{"formula": "Ca2CoFeO6", "sg": "P-1", "xc": "r²SCAN+U", "mean Bader charge (Ca) [e]": 1.62, "mean Bader charge (Co) [e]": 1.77, "mean Bader charge (Fe) [e]": 1.99, "mean Bader charge (O) [e]": -1.16}
{"formula": "AgPd9Ti2", "sg": "P4/mmm", "xc": "r2SCAN meta-GGA", "mean Bader charge (Ti) [e]": 1.60, "mean Bader charge (Pd) [e]": -0.37, "mean Bader charge (Ag) [e]": 0.10}
{"formula": "Al4GaIr", "sg": "I4_1/amd", "xc": "r2SCAN meta-GGA", "mean Bader charge (Ir) [e]": -4.69, "mean Bader charge (Ga) [e]": -2.42, "mean Bader charge (Al) [e]": 1.78}
{"formula": "La2(HPO3)3·2H2O", "sg": "P-1", "xc": "r2SCAN meta-GGA", "mean Bader charge (La) [e]": 2.34, "mean Bader charge (H) [e]": 0.10, "mean Bader charge (P) [e]": 3.67, "mean Bader charge (O) [e]": -1.49}
{"formula": "Bi2AsSe", "sg": "R-3m", "xc": "r²SCAN+rVV10", "mean Bader charge (Bi) [e]": 0.73, "mean Bader charge (As) [e]": -0.71, "mean Bader charge (Se) [e]": -0.75}
{"formula": "alpha-CuH4P2O4", "xc": "r²SCAN+rVV10", "mean Bader charge (Cu) [e]": 1.31, "mean Bader charge (H) [e]": -0.56, "mean Bader charge (P) [e]": 3.42, "mean Bader charge (O) [e]": -1.47}
{"formula": "La3SeI7", "sg": "P3m1", "xc": "r²SCAN+rVV10", "mean Bader charge (La) [e]": 1.87, "mean Bader charge (Se) [e]": -1.14, "mean Bader charge (I) [e]": -0.64}
{"formula": "C9H8MnO6", "sg": "P2_1", "xc": "r²SCAN+rVV10", "mean Bader charge (Mn) [e]": 1.61, "mean Bader charge (H) [e]": 0.22, "mean Bader charge (C) [e]": 0.47, "mean Bader charge (O) [e]": -1.27}
{"formula": "C12H20Cl8N2Ni3O2", "sg": "P-1", "xc": "r²SCAN+rVV10", "mean Bader charge (N) [e]": -1.36, "mean Bader charge (H) [e]": 0.24, "mean Bader charge (Ni) [e]": 1.15, "mean Bader charge (C) [e]": 0.16, "mean Bader charge (O) [e]": -1.19, "mean Bader charge (Cl) [e]": -0.65}
{"formula": "AlNi9La2", "sg": "Cmmm", "xc": "r2SCAN meta-GGA", "mean Bader charge (La) [e]": 1.42, "mean Bader charge (Ni) [e]": -0.50, "mean Bader charge (Al) [e]": 1.64}
{"formula": "ScLi2RbSb2", "sg": "P-3m1", "xc": "r²SCAN+rVV10", "mean Bader charge (Rb) [e]": 0.73, "mean Bader charge (Li) [e]": 0.85, "mean Bader charge (Sc) [e]": 1.56, "mean Bader charge (Sb) [e]": -1.99}
{"formula": "PdTiSb", "sg": "F-43m", "xc": "r2SCAN meta-GGA", "mean Bader charge (Ti) [e]": 1.41, "mean Bader charge (Pd) [e]": -1.09, "mean Bader charge (Sb) [e]": -0.32}
{"formula": "ZrFe2Zn20", "sg": "Fd-3m", "xc": "r2SCAN meta-GGA", "mean Bader charge (Zr) [e]": 1.39, "mean Bader charge (Fe) [e]": -0.15, "mean Bader charge (Zn) [e]": -0.05}
{"formula": "Ca3Al2(SeO3)6", "sg": "R-3c", "xc": "r2SCAN meta-GGA", "mean Bader charge (Ca) [e]": 1.68, "mean Bader charge (Al) [e]": 2.60, "mean Bader charge (Se) [e]": 2.05, "mean Bader charge (O) [e]": -1.25}
{"formula": "NH4Be(NH3)F3·NH3", "sg": "P212121", "xc": "r²SCAN+rVV10", "mean Bader charge (Be) [e]": 1.77, "mean Bader charge (N) [e]": -1.25, "mean Bader charge (H) [e]": 0.46, "mean Bader charge (F) [e]": -0.88}
{"formula": "C34H18O2", "sg": "C2", "xc": "r²SCAN+rVV10", "mean Bader charge (C) [e]": 0.03, "mean Bader charge (H) [e]": 0.07, "mean Bader charge (O) [e]": -1.19}